Simulation summary

Compound  Space group  Case  Theory  Result
CdTeSe2  C2/m  -  rVV10  density of electronic states g(E) within roughly 0.4 eV on either side of the Fermi level 0.200 states/eV per atom
NiHfGe  P-6m2  -  r2SCAN meta-GGA  density of electronic states g(E) within roughly 0.4 eV on either side of the Fermi level 0.468 states/eV per atom
WMoB  P4/nbm  m/n superlattice, m = 2, n = 2  DFT (PBEsol)  density of electronic states g(E) within roughly 0.4 eV on either side of the Fermi level 0.585 states/eV per atom; modulus of rigidity (Hill average) 160.7 GPa; modulus of elasticity (Hill average) 414.6 GPa; Poisson's ratio (Voigt–Reuss–Hill average) 0.290; polycrystalline P-wave velocity 6.378 km s⁻¹; v_t (polycrystal) 3.467 km s⁻¹
PtNiTi6  F4132  m/n superlattice, m = 2, n = 2  DFT (PBEsol)  density of electronic states g(E) within roughly 0.4 eV on either side of the Fermi level 1.278 states/eV per atom